Q: What does harmonic transition-state theory on rev-vdW-DF2 give for the reaction SiClCH2CHCH2* → SiCH2CHCH2* + Cl* on Ni-terminated δ-Ni2Si(100) (axes b < a < c) (remark: this method missed its lab check on barriers)?
A: The 200 °C forward rate constant, log10(k/s⁻¹) is 9.7, the 300 °C forward rate constant, log10(k/s⁻¹) is 10.2, the 400 °C forward rate constant, log10(k/s⁻¹) is 10.6 and the log10 of the reverse rate constant in s⁻¹ at 300 °C, per site at unit coverages is 8.4.

Q: What does harmonic transition-state theory on optB88-vdW//rev-vdW-DF2 give for the reaction Rh(EtCp)(chd)* → Rh(cyclo[C(CHCH3)CHCHCHCH])(chd)* + H* on Rh(111) (chd: 1,3-cyclohexadiene) (remark: the same calculation in rev-vdW-DF2 missed its lab check on barriers)?
A: The 200 °C forward rate constant, log10(k/s⁻¹) is 9.4, the 300 °C forward rate constant, log10(k/s⁻¹) is 10.1, the 400 °C forward rate constant, log10(k/s⁻¹) is 10.5, the log10 of the reverse rate constant in s⁻¹ at 300 °C, per site at unit coverages is -7.6 and the reactive sticking coefficient at 300 °C (log10) is 0.0.